Calculated properties

Calculations on ZrO$_2$ (polar orthorhombic Pca2₁) doped with La on 6.25% of the cation sublattice and charge-balanced by vacancies on 1.56% of O sites ((111) film, in-plane biaxial strain -1%, a single quasi-random Zr$_{30}$La$_2$O$_{63}$ configuration) with r2SCAN+rVV10 yield a volume per cation site of 34.22 Å³, a mean polar displacement of the anions from their fluorite sites of 0.281 Å and a mean in-plane stress (positive if tensile) of -3.4 GPa.

With r2SCAN+rVV10, we obtain for Hf$_{0.5}$Zr$_{0.5}$O$_2$ (polar orthorhombic Pca2₁) doped with Ga on 12.5% of the cation sublattice and charge-balanced by vacancies on 3.12% of O sites (no applied stress, one SQS realization with cell contents Hf$_{14}$Zr$_{14}$Ga$_4$O$_{62}$) a volume per cation site of 33.32 Å³ and a mean polar displacement of the anions from their fluorite sites of 0.197 Å.